ScZr4N4 [I4/m], C substituting for N, 1 in 16; DFT-r2SCAN; substitution energy 1.56 eV
Ca₃Cu₂Ni₂As₄ [P3̄m1], La atom occupying a Ca lattice site (next to 6 As and 6 Cu), 1 in every 9 substituted; DFT-r2SCAN; substitution energy -0.44 eV